- the aqueous oxidation of the Si-H bond of SiH(SiH3)(OH)-H (a cluster model of silicon) by peracetic acid, 3 further explicit waters, etchant at 1 mol/L, multistep oxidation: r2SCAN-D4/SMD//B3LYP-D4 (remark: this method missed its lab check; the change with temperature is unreliable) log10 of the Eyring rate per bond in s⁻¹ (80 °C, 1 mol/L of etchant) 2.0